Calculated properties

Task: estimate the r²SCAN result for antipolar Pbca-Hf0.75Zr0.25O2 with 6.25% of the host cations replaced by scandium and 1.56% of the oxygen sites left vacant to compensate (stress-free, Hf23Zr7Sc2O63 SQS supercell, one configuration) (remark: not checked against measurements).
Answer: total energy relative to the ferroelectric orthorhombic phase (Pca21) -12.8 meV per formula unit

Task: estimate the DD-PBE0 on r2SCAN+rVV10 geometries result for perovskite BaTiO3 ((001) film clamped to the lattice of LaNiO3, space group P4mm) (remark: not checked against measurements).
Answer: calculated E_gap 3.57 eV

Task: estimate the rev-vdW-DF2//r2SCAN+rVV10 result for the etch step (*Ge)SiH2Cl + HCl(g) → *GeH + SiH2Cl2(g) (HCl breaking the last Si-Ge back bond) on slab of Ge(111) whose top-layer atoms are each capped with one H (1.25 nm² surface cell) (remark: r2SCAN+rVV10 missed its lab check on barriers).
Answer: E_act (adsorbed reactants → TS) 1.34 eV, energy of the transition state with respect to the infinitely separated reactants 1.12 eV and E(TS) − E(adsorbed products) 1.76 eV

Task: estimate the LAK on r2SCAN geometries result for Al-doped GaP (F-43m, 7.7×10²⁰ cm⁻³, 3.12% of Ga sites substituted) (neutral dopants arranged periodically, fixed undoped r2SCAN cell, without spin-orbit interaction) (remark: the same calculation in HSE06 missed its lab check).
Answer: calculated bandgap shift upon doping, measured between the host-like band edges 0.006 eV